First-principles data

r2SCAN ΔSCF on r2SCAN+rVV10 geometries run on Ru(0001) surface with a 1/4 ML p(2×2) oxygen adlayer in hcp hollow sites, N atom (bonded to 2 C and Si) of intact adsorbed SiH3(NEt2), areal coverage of 0.99 per square nanometer (remark: not checked against measurements; at best metastable, as a reacted form is lower; the hole is probably overscreened in this small cell) finished: core-level N 1s binding-energy shift (relative to N bonded to 2 C and Si in gaseous SiH3(NEt2), after adding the adsorbate-free surface's work function) = -0.61 eV, final-state (screening) part of the N 1s shift (relative to N bonded to 2 C and Si in gaseous SiH3(NEt2), after adding the adsorbate-free surface's work function) = -1.90 eV